- α-cristobalite SiO2(101) with 4.9 single silanols per nm², etch step (*O)3ZrF + HCl(g) → (*O)2ZrClF···*OH (HCl adding across the Zr-O back bond; Zr in place of the reacting Si atom), 1.63 nm² cell: transition-state theory on RPBE//r²SCAN+rVV10 (remark: r2SCAN+rVV10 missed its lab check on barriers) log10(r/s⁻¹) for barrier crossing per vacant site from the gas at 1 Torr and 25 °C -2.5, log10(r/s⁻¹) for barrier crossing per vacant site from the gas at 1 Torr and 250 °C -0.4, log10(r/s⁻¹) for barrier crossing per vacant site from the gas at 1 Torr and 600 °C 0.9
- amorphous InGaZnO4 (cooled at 270 K/ps), O atom (bonded to 2 In and 1 Zn at 1.88 to 2.07 Å), defect-free, quenched sample 8: r²SCAN with semicore states (remark: such values missed their lab check; a learned potential made the glass) ¹⁷O quadrupole coupling C_Q (eQV_zz/h) 5.05 MHz
- amorphous HfO2 film surface with an areal OH density of 6.7/nm², reaction O-H* + Hf(OtBu)4 → O-Hf(OtBu)3* + tBuOH (Hf(OtBu)4 = tetrakis(tert-butoxo)hafnium) at a full inhibitor layer of aniline (bound by aniline + OH* → C6H6N* + H2O; 4.2 per nm²), 1.19 nm² cell: r²SCAN+rVV10 (remark: not checked against measurements; a surface atom is drawn up, over an unknown barrier; an unconfirmed saddle; crowded by its periodic images; one patch of a glass that a learned potential made) activation energy Ea referenced to the adsorbed state 2.42 eV
- SnO2:Zr (P42/mnm, 6.25% of the Sn sublattice, [Zr] = 1.7×10²¹ cm⁻³), periodic array of neutral dopants, at the undoped r2SCAN lattice, no spin-orbit coupling: LAK on r²SCAN geometries (remark: not checked against measurements) doping-induced valence band edge shift (aligned at the host cores) -0.004 eV, unfolded weight at the valence band edge Ev 100 %, Zr-projected weight of the valence-band edge 0.0 %, doping-induced conduction band edge shift (aligned at the host cores) 0.268 eV, spectral weight PKm(k) of the conduction band edge state 91 %, proportion of the CBM wavefunction residing on Zr 0.8 %
- SiH3SiH2* on Mo(321): RPBE//rev-vdW-DF2 (remark: the same calculation in rev-vdW-DF2 missed its lab check; an adsorbate has partly split; some starts fell apart, so it may be short-lived) formation energy relative to SiH4(g) and H2(g) -2.48 eV
- clean (0001) surface of ruthenium, reaction Hf(NEtMe)4 → C12H31HfN4* + H* (by C-H scission; Hf(NEtMe)4 = tetrakis(ethylmethylamido)hafnium) at a full inhibitor layer of aniline (bound by aniline → C6H6N* + ½ H2; 1.9 per nm²), 1.57 nm² cell: r²SCAN+rVV10 interatomic distance between the reacting carbon and hydrogen atoms at the transition state 1.70 Å, interatomic distance between the reacting hydrogen and ruthenium atoms at the transition state 1.68 Å, interatomic distance between the reacting carbon and ruthenium atoms at the transition state 2.51 Å
- diamond cubic Si, (Ge_{Si}–H_{i}) defect complex, charge 0, spin 1/2, about C3v symmetry, nucleus: Si with 4 Si at 2.34 to 2.36 Å, 5.66 Å from the atom with the most spin, mean of 3 alike: DD-PBE0 on HSE06 geometries (remark: this charge is never the stable one; probably depends on the cell's size; the isotropic part lacks core polarization) ²⁹Si isotropic hyperfine coupling constant -29.1 MHz, ²⁹Si dipolar hyperfine coupling T (A∥ = a_iso + 2T) -0.91 MHz